First-principles data

H at an O vacancy near the interface of a HfO2/SiO2 stack on Si(001), 0.1 Å into the amorphous SiO2 from interface 1, the upper (001) face of silicon against SiO2 / DFT-HSE06 (remark: one site in one model) / net magnetic moment (spin only) in charge state 0: 1 μ_B / closest-neighbor bond length of the H atom, to Si, charge state 0: 1.497 Å / intrinsic atomic orbital charge, H atom, q = 0: -0.15 e / max. Hirshfeld spin per atom (Si, q = 0): 0.49 μ_B
m-HfO2, indium dopant on a hafnium site next to an interstitial lithium atom, charge +1, spin 1/2, about C1 symmetry, nucleus: O with 2 Hf at 2.07 to 2.11 Å, 1 In at 2.28 Å and 1 O at 2.33 Å, 2.33 Å from the atom with the most spin / DD-PBE0 on HSE06 geometries / ¹⁷O hyperfine coupling (Axx + Ayy + Azz)/3: -48.0 MHz / anisotropic part b of the ¹⁷O hyperfine interaction (A∥ = a_iso + 2b): -69.7 MHz / ¹⁷O NQCC: -8.45 MHz / N↑ − N↓ in the atom's Voronoi cell: 0.432 electrons
monoclinic ZrO2(010) between TiN(001) electrodes with 5.5 more O per nm², O atom (bonded to 3 Zr at 2.10 to 2.26 Å and 1 Y at 2.25 Å; bonded to the added Y; 4.5 Å into the monoclinic ZrO2(010) from the electrode's outer plane) at Y on Zr's site (2.9 Å into the monoclinic ZrO2(010) from the electrode's outer plane) in a stack / r2SCAN ΔSCF (remark: atoms' shifts narrowly missed their lab check; one small model of the interface) / EB(O 1s, with defect) − EB(O 1s, same atom without defect): -0.13 eV
wz-AlN:Zn,Si with 16.7% Zn and 16.7% Si as percentages of all cation sites, (0001) film, εxx = εyy = +2%, single SQS cell (Al32Zn8Si8N48), lowest unconstrained switching pathway found, 48 f.u. switched / HSE06 on r2SCAN+rVV10 geometries / calculated VBM–CBM gap (at the transition state): 3.7 eV